Calculated properties

Formula  Symmetry  Case  Functional  Remark  Result
Pt₆Ni₂Ge  C2/m, no. 12  -  r2SCAN + SOC  -  magnetocrystalline anisotropy constant 0.96 MJ/m³; magnetic anisotropy ΔE 0.39 meV per magnetic atom; anisotropy field B_a 9.8 T; magnetic hardness parameter √(K/(μ₀M_s²)) 4.45; theoretical maximum energy product 12 kJ/m³
ZnSrSb₂  Pnma, no. 62  n-type conduction  r2SCAN + SOC  The undoped crystal's own electrons and holes change the coefficient by 10 μV/K or more up to 10²⁰ per cm³ at 300 K, up to 10²⁰ at 600 K and up to 10²⁰ at 900 K, and the second set's often at heavier doping and lower temperature too. Those values, of which some even have their sign reversed, hang on the overlap, and on giving electrons and holes the same relaxation time. r2SCAN can close a real gap  (S²σ/τ)_max at T = 300 K subject to abs(S) ≥ 100 μV/K 29 ×10¹⁰ W/(m K² s)
ordered Hg₀.₅Cd₀.₅O  C2/m, no. 12  La_Hg center, in equilibrium with the host's decomposition products  r2SCAN with HSE06 band edges  further charges may be stable; The perfect crystal gains by a distortion that a defect or a carrier set off in the larger supercell, so it is probably unstable at 0 K, and these numbers are for the undistorted form  ΔE_f(q = +1) with the Fermi energy at the VBM 1.56 eV
Co₂K₃F₇  C2, no. 5  300 K  r2SCAN+U  -  lattice thermal conductivity 2.1 W/(m·K); isotopically pure lattice thermal conductivity 2.1 W/(m·K); lattice thermal conductivity κ_L for 100 nm grains 1.8 W/(m·K); phonon thermal diffusivity D_ph 0.80 mm²/s; heat-capacity-weighted phonon–phonon linewidth in per cent of frequency 6.4; size of cubic forces relative to harmonic forces in per cent for classical thermal motion 24
Ca2BiSbO6  R3  -  r2SCAN  -  root-mean-square displacement of calcium along the c axis at 298 K 0.091 angstrom; rms thermal displacement of Ca atoms normal to the c axis at 298 K 0.081 angstrom; root-mean-square displacement of bismuth along the c axis at 298 K 0.075 angstrom; rms thermal displacement of Bi atoms normal to the c axis at 298 K 0.076 angstrom; root-mean-square displacement of antimony along the c axis at 298 K 0.065 angstrom; rms thermal displacement of Sb atoms normal to the c axis at 298 K 0.060 angstrom
Au₁₂Ag₆Pt  R3̄, no. 148  -  r2SCAN  -  principal EFG component V_zz at the Pt site 4.17 ×10²¹ V/m²; Pt-site field-gradient asymmetry parameter 0.00
Al₂Au₃Mg₃  P6₃/mcm, no. 193  -  r2SCAN  -  Au quadrupolar coupling magnitude 34.9 MHz; highest nuclear quadrupole resonance frequency of gold 18.3 MHz
TiO₂ (112) (I4₁/amd) with a tetragonal NbAs (001) overlayer  -  -  r2SCAN+rVV10 with HSE06 band edges  this method failed a lab check: a barrier's change between two metals on one substrate  Schottky barrier height for electrons 0.21 eV
Rh8Ir  I4/mmm  -  r2SCAN  -  principal EFG component V_zz at the Ir site 0.50 ×10²¹ V/m²; Ir-site field-gradient asymmetry parameter 0.00; Ir quadrupolar coupling magnitude 9.89 MHz; highest nuclear quadrupole resonance frequency of iridium 4.95 MHz
NiPd9Cu2  P4/mmm  -  r2SCAN  -  formation enthalpy 0.0 eV per atom
ZnLu₂O₄  C2/m, no. 12  holes  HSE06 + SOC  -  thermoelectric power (TEP) at 600 K with doping of 1e+18 per cubic centimetre 691 uV/K; thermoelectric power (TEP) at 600 K with doping of 1e+19 per cubic centimetre 493 uV/K; thermoelectric power (TEP) at 600 K with doping of 1e+20 per cubic centimetre 300 uV/K; thermoelectric power (TEP) at 600 K with doping of 1e+21 per cubic centimetre 138 uV/K
Mn₂RuC₆N₆  P3̄1m, no. 162  300 K  r2SCAN  -  lattice thermal conductivity 3.9 W/(m·K); isotopically pure lattice thermal conductivity 3.9 W/(m·K); lattice thermal conductivity κ_L for 100 nm grains 2.8 W/(m·K); phonon thermal diffusivity D_ph 1.9 mm²/s; heat-capacity-weighted phonon–phonon linewidth in per cent of frequency 3.2
Zn₂AuPt  Pmmm, no. 47  -  r2SCAN  -  principal EFG component V_zz at the Pt site 11.1 ×10²¹ V/m²; Pt-site field-gradient asymmetry parameter 0.58; principal EFG component V_zz at the Au site -14.2 ×10²¹ V/m²; Au-site field-gradient asymmetry parameter 0.84; Au quadrupolar coupling magnitude 188 MHz; highest nuclear quadrupole resonance frequency of gold 105 MHz
WCaO₄  I4₁/a, no. 88  Cl_O center, growth conditions giving the lowest defect formation energy  r2SCAN with HSE06 band edges  further charges may be stable  ΔE_f(q = +1) with the Fermi energy at the VBM -1.51 eV; ΔE_f(q = 0) with the Fermi energy at the VBM 2.37 eV
Sr2FeO3Br  P4/nmm  -  r2SCAN  -  smallest spin wave velocity 0.18 km/s
VCaP₄O₁₂  C2/c, no. 15  300 K  r2SCAN+U  -  a-axis lattice thermal conductivity 1.6 W/(m·K); lattice thermal conductivity κ_l in the b direction 2.3 W/(m·K); κ_L along c 1.8 W/(m·K)